Computed values

We ran r2SCAN+rVV10 on cubic ZrOS (no spin) and found that its B0 is 147 GPa.